{"formula": "Sc8Nb12Ge11As", "sg": "Imm2", "xc": "r2SCAN+rVV10", "density of states within about 0.4 eV of the Fermi level [states/eV per atom]": 0.497}
{"formula": "SnTi2HfS8", "sg": "C2/m, no. 12", "case": "antimony at the sulfur position (next to 1 Hf and 2 Ti), 1/32 substitution", "xc": "HSE06", "density of states within about 0.4 eV of the Fermi level [states/eV per atom]": 0.115}